compound & case & method & remark & result \\
\hline
pyridine adsorbed on 4H-SiC(000-1), with one H on each top C atom & coverage 1.02 per nm², intact & r2SCAN+rVV10 & not checked against measurements & adsorption energy (negative if bound) -0.40 eV \\
SiF$_3$CH$_3$ surface species on C54-TiSi$_2$(131) with Si and Ti in the outermost layer (axis lengths a < b < c) & - & rev-vdW-DF2 & this method missed its lab check & adsorption energy (negative if bound) -0.78 eV; formation energy (against CH4(g), SiH4(g), HF(g) and H2(g)) -4.65 eV \\
SiHCl$_3$/CoSi(100) adsorption system (Co/Si-terminated, 3.4 CH$_2$CHCH$_2$/nm² preadsorbed) & 1.17 nm² cell & r2SCAN+rVV10//rev-vdW-DF2 & the same calculation in rev-vdW-DF2 missed its lab check on clean surfaces; the layer rearranges into a higher form than its reference, and a lower one may exist; the slab's lower magnetic state isn't used & adsorption energy (negative if bound) -1.14 eV \\
Mo(acac)3 adsorbed on Mo(110) precovered with 8.0 CO per nm² & 1.75 nm² cell, acac: acetylacetonate & RPBE//rev-vdW-DF2 & the same calculation in rev-vdW-DF2 missed its lab check on clean surfaces & adsorption energy (negative if bound) 2.61 eV; change in adsorption energy from the clean surface (positive if weaker) 4.60 eV \\
zinc-blende ZnS(110) with one H$_2$S per top-layer Zn, one in three split into SH and H, with adsorbed CO & coverage 0.82 per nm², intact & HSE06-D3//r2SCAN+rVV10 & not checked against measurements; the surface is metastable, as it has a lower form & adsorption energy (negative if bound) -0.22 eV \\
CH$_3$I surface species on tetragonal MoSi$_2$(110) with Mo and Si in the outermost layer & - & optB88-vdW//rev-vdW-DF2 & the same calculation in rev-vdW-DF2 missed its lab check & adsorption energy (negative if bound) -1.05 eV; formation energy (against CH4(g), HI(g) and H2(g)) -0.42 eV \\
SiMe3Cl adsorbed on GaN(10-10), with one OH on each top Ga and one H on each top N & coverage 1.01 per nm², intact & ωB97M-V//r2SCAN+rVV10 & not checked against measurements; at best metastable, as a reacted form is lower in r2SCAN+rVV10 & adsorption energy (negative if bound) -0.58 eV \\
atomic Cl on CsCl-type RuSi (110), Ru/Si termination, O precoverage 13.4 nm⁻² & 0.97 nm² cell & optB88-vdW//rev-vdW-DF2 & the same calculation in rev-vdW-DF2 missed its lab check on clean surfaces; the surface itself rearranges; the layer rearranges into a higher form than its reference, and a lower one may exist; an adsorbed state may be short-lived; the layer has a lower arrangement that the search missed; may include a further rebuilding of the surface & adsorption energy (negative if bound) -2.96 eV; change in adsorption energy from the clean surface (positive if weaker) 0.03 eV \\
BMe3 adsorbed on bare monoclinic HfO2(-111) & coverage 0.76 per nm², intact & rev-vdW-DF2//r2SCAN+rVV10 & not checked against measurements & adsorption energy (negative if bound) -1.06 eV \\
adsorbed Mo(CO)6 on clean In0.5Ga0.5As(110) & coverage 0.69 per nm², intact & HSE06-D3//r2SCAN+rVV10 & the same calculation in r2SCAN+rVV10 missed its lab check; the alloy is an ordered stand-in & adsorption energy (negative if bound) -0.74 eV \\
Ti(NMe2)4 adsorbed on bare hexagonal La2O3(0001) & coverage 0.83 per nm², intact & r2SCAN+rVV10 & not checked against measurements & adsorption energy (negative if bound) -2.05 eV \\
surface-bound SiBr$_2$ on (210)-oriented HfSi (silicon termination, axial lengths b < c < a) & - & r2SCAN+rVV10//rev-vdW-DF2 & the same calculation in rev-vdW-DF2 missed its lab check; some starts fell apart, so it may be short-lived & adsorption energy (negative if bound) -3.08 eV; formation energy (against HBr(g), SiH4(g) and H2(g)) -3.02 eV \\
SiH2I2 adsorbed on Ni/Si-terminated NiSi(111) precovered with 1.9 (EtCp) per nm² & 1.54 nm² cell & RPBE//rev-vdW-DF2 & the same calculation in rev-vdW-DF2 missed its lab check on clean surfaces & adsorption energy (negative if bound) 0.39 eV \\
Hf(NMe2)4 on the clean Ru(10$\bar{1}$0) surface & coverage 1.09 per nm², intact & rev-vdW-DF2 & the same calculation in r2SCAN+rVV10 missed its lab check & adsorption energy (negative if bound) -4.13 eV \\
EtOH adsorbed on bare Ge(111), with adatoms and rest atoms (2×2) & coverage 0.60 per nm², intact & r2SCAN+rVV10 & this method missed its lab check & adsorption energy (negative if bound) -0.47 eV \\
WBr5 adsorbed on Si-terminated tetragonal WSi2(112) precovered with 3.2 N(CH3)2 per nm² & 1.24 nm² cell & r2SCAN+rVV10//rev-vdW-DF2 & the same calculation in rev-vdW-DF2 missed its lab check on clean surfaces & adsorption energy (negative if bound) -1.96 eV; change in adsorption energy from the clean surface (positive if weaker) 1.80 eV \\
tmeda adsorbed on Co/Si-terminated CoSi2(110) & tmeda: tetramethylethylenediamine & r2SCAN+rVV10//rev-vdW-DF2 & the same calculation in rev-vdW-DF2 missed its lab check & adsorption energy (negative if bound) -1.71 eV; formation energy (against CH4(g), NH3(g) and H2(g)) 4.77 eV \\
Ti(OiPr)4 adsorbed on fluorinated rutile SnO2(110), with 4.7 terminal F and 4.7 bridging F per nm² & coverage 0.58 per nm², intact & r2SCAN+rVV10 & not checked against measurements; the gap nearly closes, so it's sensitive to the cell and method; depends on the slab's thickness & adsorption energy (negative if bound) -1.26 eV \\
Si$_3$H$_8$ adsorbed on Ni-terminated δ-Ni$_2$Si(100) (axes b < a < c) precovered with 13.4 Si per nm² & 1.05 nm² cell & RPBE//rev-vdW-DF2 & the same calculation in rev-vdW-DF2 missed its lab check on clean surfaces & adsorption energy (negative if bound) 0.34 eV \\
CO/CoAl(110) adsorption system (Al/Co-terminated, 6.6 Al(CH$_3$)/nm² preadsorbed) & 0.91 nm² cell & r2SCAN+rVV10//rev-vdW-DF2 & the same calculation in rev-vdW-DF2 missed its lab check on clean surfaces; the slab's lower magnetic state isn't used & adsorption energy (negative if bound) -2.12 eV; change in adsorption energy from the clean surface (positive if weaker) 0.41 eV \\
Ir(CH2CHCH2)3 adsorbed on Ir(211) precovered with 7.7 O per nm² & 1.82 nm² cell & rev-vdW-DF2 & this method missed its lab check on clean surfaces & adsorption energy (negative if bound) -2.14 eV \\
SiH$_2$Cl$_2$ on NbSi$_2$(10$\bar{1}$2) with Si termination and an F precoverage of 16.3 per nm² & 1.53 nm² cell & optB88-vdW//rev-vdW-DF2 & the same calculation in rev-vdW-DF2 missed its lab check on clean surfaces; the surface itself rearranges; the layer rearranges into a lower form than its reference; it may split as it lands; may include a further rebuilding of the surface & adsorption energy (negative if bound) -0.52 eV \\
CF adsorbed on α-cristobalite SiO$_2$(101) with 2.4 –OSi(CH3)3 and 2.4 –OH per nm² & coverage 0.61 per nm², intact & HSE06-D3//r2SCAN+rVV10 & not checked against measurements; distant slab atoms move, so it may depend on the cell's size; one of several forms of this termination; at best metastable, as a reacted form is lower in r2SCAN+rVV10 & adsorption energy (negative if bound) -0.32 eV \\
hexafluorobutadiene adsorbed on fluorinated bixbyite Y2O3(111), with 3.1 bridging F per nm² & coverage 0.52 per nm², intact & HSE06-D3//r2SCAN+rVV10 & not checked against measurements; at best metastable, as a reacted form is lower in r2SCAN+rVV10 & adsorption energy (negative if bound) -2.11 eV \\
MoOCl4 adsorbed on Si-terminated Mo3Si(110) precovered with 14.8 H per nm² & 1.35 nm² cell & rev-vdW-DF2 & this method missed its lab check on clean surfaces; the layer rearranges into a higher form than its reference, and a lower one may exist; it may split as it lands & adsorption energy (negative if bound) -2.96 eV; change in adsorption energy from the clean surface (positive if weaker) 0.52 eV \\
Ti(OiPr)4 adsorbed on W(110), with half a layer of O in threefold hollows (2×1) & coverage 0.59 per nm², intact & rev-vdW-DF2 & not checked against measurements & adsorption energy (negative if bound) -2.02 eV \\
CO2 adsorbed on hydroxylated wurtzite ZnO(0001), with 5.6 bridging OH per nm² & coverage 0.92 per nm², intact & r2SCAN+rVV10 & not checked against measurements; the slab has an unscreened polarization field; a bond of the surface opens & adsorption energy (negative if bound) -1.61 eV \\
Si(OEt)4 adsorbed on bare GaAs(110) & coverage 0.74 per nm², intact & ωB97M-V//r2SCAN+rVV10 & the same calculation in r2SCAN+rVV10 missed its lab check & adsorption energy (negative if bound) -1.54 eV \\
O$_3$(ads) on a-Ta$_2$O$_5$, OH site density 4.7 /nm² & coverage 0.79 per nm², intact & RPBE-D3//r2SCAN+rVV10 & not checked against measurements; the gap nearly closes, so it's sensitive to the cell and method; one small patch, and a learned potential made the glass; the surface is metastable, as it has a lower form & adsorption energy (negative if bound) -0.35 eV \\
Si$_3$H$_8$ adsorbate on the Si-terminated (011) surface of PtSi (axis setting b < a < c) precovered with 15.8 Si atoms per nm² & 1.58 nm² cell & rev-vdW-DF2 & this method missed its lab check on clean surfaces; the search may have missed a lower arrangement of the layer & adsorption energy (negative if bound) -0.56 eV; change in adsorption energy from the clean surface (positive if weaker) -0.08 eV \\
Si-terminated IrSi(011) (axes b < a < c) precovered with 4.4 PF$_3$ per nm² with adsorbed atomic Cl & 1.57 nm² cell & r2SCAN+rVV10//rev-vdW-DF2 & the same calculation in rev-vdW-DF2 missed its lab check on clean surfaces & adsorption energy (negative if bound) -3.56 eV; change in adsorption energy from the clean surface (positive if weaker) 0.24 eV \\
Sc(MeCp)3 adsorbed on Al/Sc-terminated Al3Sc(111) precovered with 3.4 C2H5 per nm² & 2.03 nm² cell & RPBE//rev-vdW-DF2 & the same calculation in rev-vdW-DF2 missed its lab check on clean surfaces; the surface itself rearranges; the layer rearranges into a higher form than its reference, and a lower one may exist & adsorption energy (negative if bound) 1.49 eV; change in adsorption energy from the clean surface (positive if weaker) 1.62 eV \\